Computed values

La-Y-Rh compound LaY₂Rh (Cmcm) | r2SCAN | occupation n_4d per Rh atom: 8.4 | DOS-weighted average of E − E_F over occupied Rh 4d states: -2.68 eV
C₁₄H₁₇FN₂O₂S (P2₁) | r2SCAN+rVV10 | occupation n_2p per N atom: 3.3 | mean energy of the filled nitrogen 2p states measured from the valence band edge: -4.70 eV | occupation n_3p per S atom: 2.6 | mean energy of the filled sulfur 3p states measured from the valence band edge: -4.69 eV | occupation n_2p per F atom: 5.3 | mean energy of the filled fluorine 2p states measured from the valence band edge: -6.09 eV
La-V-Sn compound LaVSn (P4/nmm) | r2SCAN | occupation n_5s per Sn atom: 1.4 | DOS-weighted average of E − E_F over occupied Sn 5s states: -7.55 eV | occupation n_5p per Sn atom: 3.2 | DOS-weighted average of E − E_F over occupied Sn 5p states: -2.16 eV
Fr₃Rb₂AtO₆ (C2/m) | r2SCAN | occupation n_4p per Rb atom: 6.0 | mean energy of the filled rubidium 4p states measured from the valence band edge: -9.70 eV | occupation n_6p per At atom: 1.6 | mean energy of the filled astatine 6p states measured from the valence band edge: -4.59 eV | occupation n_2p per O atom: 5.1 | mean energy of the filled oxygen 2p states measured from the valence band edge: -1.23 eV
Sr₄Ru₄O₁₁ (strontium ruthenium oxide) (P1) | r2SCAN | occupation n_4d per Ru atom: 6.1 | DOS-weighted average of E − E_F over occupied Ru 4d states: -3.79 eV | occupation n_2p per O atom: 5.0 | DOS-weighted average of E − E_F over occupied O 2p states: -4.60 eV
LaFeCuSi₂ (lanthanum iron copper silicide) (I-4m2) | r2SCAN | occupation n_3d per Cu atom: 9.7 | DOS-weighted average of E − E_F over occupied Cu 3d states: -3.68 eV | occupation n_3p per Si atom: 3.1 | DOS-weighted average of E − E_F over occupied Si 3p states: -3.14 eV
V-Fe-Ni compound V₂FeNi₆ (C2/m) | r2SCAN | occupation n_3d per V atom: 4.0 | DOS-weighted average of E − E_F over occupied V 3d states: -2.50 eV | occupation n_3d per Fe atom: 6.7 | DOS-weighted average of E − E_F over occupied Fe 3d states: -2.96 eV | occupation n_3d per Ni atom: 8.8 | DOS-weighted average of E − E_F over occupied Ni 3d states: -2.26 eV
Rh-Cr-Ga compound Rh₂CrGa (P4/mmm) | r2SCAN | occupation n_4p per Ga atom: 2.2 | DOS-weighted average of E − E_F over occupied Ga 4p states: -4.03 eV